Simulation summary

Compound & Symmetry & expt. & Theory & Result \\
\hline
Cs$_{2}$Sn$_{2}$O$_{3}$ & #62 & density 4.84 g/cm³ (orthorhombic) & r2SCAN+rVV10 & ρ$_{calc}$ 4.99 g cm⁻³; energy relative to competing phases -51 meV/atom; cohesive energy of the solid 4.06 eV/atom \\
Cd$_{3}$Te$_{2}$S & #156 & - & r2SCAN+rVV10 & ρ$_{calc}$ 5.53 g cm⁻³; energy relative to competing phases 45 meV/atom; cohesive energy of the solid 2.56 eV/atom \\
BaW$_{2}$O$_{6}$ & #12 & - & r2SCAN+U & ρ$_{calc}$ 7.08 g cm⁻³; energy relative to competing phases 68 meV/atom \\
Ac$_{2}$ZnO$_{2}$ & #139 & - & r2SCAN meta-GGA & ρ$_{calc}$ 7.45 g cm⁻³; energy relative to competing phases 68 meV/atom; cohesive energy of the solid 5.27 eV/atom; DOS at the Fermi level 0.43 per eV per atom \\